DFT results

gaseous SnH3(NH2), name: amidotrihydridotin / binary-encounter-Bethe (BEB) theory on Hartree-Fock orbitals with an ωB97M-V threshold (remark: not checked against measurements) / Maxwellian-averaged ionization rate coefficient at an electron temperature of 2 eV: 2.3e-16 m³/s / Maxwellian-averaged ionization rate coefficient at an electron temperature of 3 eV: 1.8e-15 m³/s / Maxwellian-averaged ionization rate coefficient at an electron temperature of 5 eV: 1.2e-14 m³/s / Maxwellian-averaged ionization rate coefficient at an electron temperature of 10 eV: 5.9e-14 m³/s
gaseous B2Br4, name: diboron tetrabromide / binary-encounter-Bethe (BEB) theory on Hartree-Fock orbitals with an ωB97M-V threshold (remark: not checked against measurements) / Maxwellian-averaged ionization rate coefficient at an electron temperature of 2 eV: 4.3e-16 m³/s / Maxwellian-averaged ionization rate coefficient at an electron temperature of 3 eV: 3.9e-15 m³/s / Maxwellian-averaged ionization rate coefficient at an electron temperature of 5 eV: 2.7e-14 m³/s / Maxwellian-averaged ionization rate coefficient at an electron temperature of 10 eV: 1.4e-13 m³/s
gaseous IrCp(CNMe), name: (cyclopentadienyl)(methyl isocyanide)iridium / binary-encounter-Bethe (BEB) theory on Hartree-Fock orbitals with an ωB97M-V threshold (remark: not checked against measurements; Hartree-Fock's electronic state may differ from DFT's; a ground state's spin is unsure) / Maxwellian-averaged ionization rate coefficient at an electron temperature of 2 eV: 1.9e-15 m³/s / Maxwellian-averaged ionization rate coefficient at an electron temperature of 3 eV: 9.5e-15 m³/s / Maxwellian-averaged ionization rate coefficient at an electron temperature of 5 eV: 4.4e-14 m³/s / Maxwellian-averaged ionization rate coefficient at an electron temperature of 10 eV: 1.9e-13 m³/s
gaseous SnMe2(OMe)2, name: dimethoxodimethyltin / binary-encounter-Bethe (BEB) theory on Hartree-Fock orbitals with an ωB97M-V threshold (remark: not checked against measurements) / Maxwellian-averaged ionization rate coefficient at an electron temperature of 2 eV: 3e-16 m³/s / Maxwellian-averaged ionization rate coefficient at an electron temperature of 3 eV: 2.7e-15 m³/s / Maxwellian-averaged ionization rate coefficient at an electron temperature of 5 eV: 2e-14 m³/s / Maxwellian-averaged ionization rate coefficient at an electron temperature of 10 eV: 1.1e-13 m³/s
gaseous Al2Me6, name: trimethylaluminium dimer / binary-encounter-Bethe (BEB) theory on Hartree-Fock orbitals with an ωB97M-V threshold (remark: not checked against measurements) / Maxwellian-averaged ionization rate coefficient at an electron temperature of 2 eV: 5.4e-16 m³/s / Maxwellian-averaged ionization rate coefficient at an electron temperature of 3 eV: 4.6e-15 m³/s / Maxwellian-averaged ionization rate coefficient at an electron temperature of 5 eV: 3.1e-14 m³/s / Maxwellian-averaged ionization rate coefficient at an electron temperature of 10 eV: 1.7e-13 m³/s
gaseous Hf(MeCp)(NMe2), name: (dimethylamido)(methylcyclopentadienyl)hafnium / binary-encounter-Bethe (BEB) theory on Hartree-Fock orbitals with an ωB97M-V threshold (remark: not checked against measurements; Hartree-Fock's electronic state may differ from DFT's; a ground state's spin is unsure; spin-contaminated) / Maxwellian-averaged ionization rate coefficient at an electron temperature of 2 eV: 3.1e-15 m³/s / Maxwellian-averaged ionization rate coefficient at an electron temperature of 3 eV: 1.4e-14 m³/s / Maxwellian-averaged ionization rate coefficient at an electron temperature of 5 eV: 5.7e-14 m³/s / Maxwellian-averaged ionization rate coefficient at an electron temperature of 10 eV: 2.2e-13 m³/s
gaseous CoH(CO)3, name: tricarbonylhydridocobalt / binary-encounter-Bethe (BEB) theory on Hartree-Fock orbitals with an ωB97M-V threshold (remark: not checked against measurements; its ionization threshold is unsure; Hartree-Fock's electronic state may differ from DFT's) / Maxwellian-averaged ionization rate coefficient at an electron temperature of 2 eV: 4.4e-16 m³/s / Maxwellian-averaged ionization rate coefficient at an electron temperature of 3 eV: 2.4e-15 m³/s / Maxwellian-averaged ionization rate coefficient at an electron temperature of 5 eV: 1.2e-14 m³/s / Maxwellian-averaged ionization rate coefficient at an electron temperature of 10 eV: 6.4e-14 m³/s
gaseous Fe(C2H4)(CO)4, name: tetracarbonyl(ethylene)iron / binary-encounter-Bethe (BEB) theory on Hartree-Fock orbitals with an ωB97M-V threshold (remark: not checked against measurements; its ionization threshold is unsure; Hartree-Fock's electronic state may differ from DFT's) / Maxwellian-averaged ionization rate coefficient at an electron temperature of 2 eV: 3.5e-16 m³/s / Maxwellian-averaged ionization rate coefficient at an electron temperature of 3 eV: 2.4e-15 m³/s / Maxwellian-averaged ionization rate coefficient at an electron temperature of 5 eV: 1.6e-14 m³/s / Maxwellian-averaged ionization rate coefficient at an electron temperature of 10 eV: 9.2e-14 m³/s